First-principles data

1. Pb6S5Se (C2/m), (100) surface, 12.8 Å film: DFT (PBE) ionization potential 4.51 eV
2. Ga2CO (R3m, rhombohedral): DFT (PBEsol) bulk modulus 144 GPa
3. Si4CGe3 (R3m, rhombohedral), neutral V_Si defect (site 3 of 4), 32-atom cell, chemical potentials of the pure elements: DFT (LDA) (remark: doubtful: it includes the strain energy of another functional's geometry) defect formation energy 1.49 eV
4. SrBaTi2O6 (P4/mmm): MACE-MPA-0 (machine-learned potential) volume 12.7 Å³ per atom
5. theta-Al2O3, (100) slab, film thickness 22.9 Å: DFT (PBEsol) computed smallest direct gap 4.508 eV [experiment: bulk Al2O3 (corundum, R-3c): band gap = 9.1 eV (300 K, normal-incidence specular reflectance)]
6. 3C-SiC (F-43m), (110) surface, 6.2 Å film, hydrogen-capped: SevenNet-l3i5 (machine-learned potential) surface energy relative to the bulk and H2 molecules -0.152 J/m²
7. SrZn2N2 (P2/m, monoclinic), (110) slab, film thickness 10.2 Å: PET-OMat-S (machine-learned potential) surface energy 0.06 J/m²
8. KBiS2, (11-20)-oriented film, film thickness ~10 Å: HSE06@PBE ionization potential 4.79 eV
9. PbSnI4 (P2/m, monoclinic), two-dimensional (2D) nanosheet, 2-layer: PBEsol+D3 ionization potential 5.92 eV
10. ScGaN2 (R-3m, rhombohedral), Ge_Ga defect, 1/7 substitution: hybrid DFT (HSE06) computed widest gap near the Fermi level 2.546 eV, computed gap between filled and empty levels 0.000 eV
11. BiNbO4 (I41/amd): DFT (PBEsol) hole mass (harmonic mean over directions) 0.635 m_e, shear modulus (Hill average) 33.89 GPa, Young's modulus (Hill average) 93.07 GPa, elastic constant C11 206.0 GPa, elastic constant C12 56.39 GPa, elastic constant C13 86.38 GPa
12. rock-salt YN (Fm-3m, cubic), (001) slab, film thickness 7.4 Å: PET-MAD-S 1.6 (machine-learned potential) surface energy 1.17 J/m²